First-principles data

At the TASK on r2SCAN geometries level, 3C-SiC (space group F-43m) doped with 1.5×10²¹ cm⁻³ Mg occupying 3.12% of the Si sites (periodic array of neutral dopants, at the undoped r2SCAN lattice, no spin-orbit coupling) (remark: not checked against measurements; its carriers are neither clearly free nor bound; the valence band edge is ill-defined) shows a theoretical second-lowest minority-spin in-gap impurity band, mean energy above the VBM of 0.50 eV, a theoretical minimum of the second-lowest minority-spin dopant-induced band in the gap relative to the valence band maximum of 0.42 eV, a theoretical upper edge of the second-lowest minority-spin in-gap impurity band relative to the VBM of 0.58 eV, a filling of the second-lowest minority-spin impurity band in the gap of 3 %, a Mg-projected weight of the second-lowest minority-spin IB in the gap of 4 % and a 2nd-lowest minority-spin in-gap IB weight on Mg's neighbors of 42 %.

According to TASK on r2SCAN+rVV10 geometries, 2H-WSe2 (P63/mmc) substitutionally doped with tin to 6.7×10²⁰ cm⁻³ (4.17% of the tungsten sites) (bulk layered crystal, periodic array of neutral dopants, at the undoped r2SCAN+rVV10 lattice, site symmetry -6m2, no spin-orbit coupling) (remark: not checked against measurements; another form is close in energy, and other methods may prefer it; the valence band edge is ill-defined) has a theoretical second-lowest minority-spin in-gap impurity band, mean energy above the VBM of 1.39 eV, a theoretical minimum of the second-lowest minority-spin dopant-induced band in the gap relative to the valence band maximum of 1.20 eV, a theoretical upper edge of the second-lowest minority-spin in-gap impurity band relative to the VBM of 1.51 eV, a filling of the second-lowest minority-spin impurity band in the gap of 0.0 %, a Sn-projected weight of the second-lowest minority-spin IB in the gap of 18 % and a 2nd-lowest minority-spin in-gap IB weight on Sn's neighbors of 38 %.

According to TASK on r2SCAN geometries, diamond (Fd-3m) with In on 1.56% of the C sites (2.8×10²¹ cm⁻³) (periodic array of neutral dopants, at the undoped r2SCAN lattice, no spin-orbit coupling) (remark: not checked against measurements; its carriers are neither clearly free nor bound; the valence band edge is ill-defined) has a theoretical second-lowest minority-spin in-gap impurity band, mean energy above the VBM of 0.89 eV, a theoretical minimum of the second-lowest minority-spin dopant-induced band in the gap relative to the valence band maximum of 0.70 eV, a theoretical upper edge of the second-lowest minority-spin in-gap impurity band relative to the VBM of 1.23 eV, a filling of the second-lowest minority-spin impurity band in the gap of 54 %, an In-projected weight of the second-lowest minority-spin IB in the gap of 25 % and a 2nd-lowest minority-spin in-gap IB weight on In's neighbors of 34 %.